formula	symmetry	case	functional	result
germanium	Fd-3m, No. 227	ordered alloy with As substituting for 1 of 16 Ge atoms, neutral Ge15As supercell, space group F-43m, uniaxial tension along [111], all other stress components relaxed	r2SCAN meta-GGA	transverse strain (along [1-10], at 1% tensile strain) -0.2 %; transverse strain (along [1-10], at 2.5% tensile strain) -0.5 %; transverse strain (along [1-10], at 5% tensile strain) -1.0 %; transverse strain (along [1-10], at 7.5% tensile strain) -1.2 %; transverse strain (along [1-10], at 10% tensile strain) -1.5 %; transverse strain (along [1-10], at 12.5% tensile strain) -1.7 %
Co	P63/mmc	in tension along [2-1-10], other stresses relaxed	DFT (PBEsol)	transverse strain (along [0001], at 1% tensile strain) -0.2 %; transverse strain (along [0001], at 2.5% tensile strain) -0.4 %; transverse strain (along [0001], at 5% tensile strain) -0.8 %; transverse strain (along [0001], at 6.2% tensile strain) -1.1 %; transverse strain (along [0001], at 7.5% tensile strain) -1.3 %; transverse strain (along [0001], at 8.1% tensile strain) -1.5 %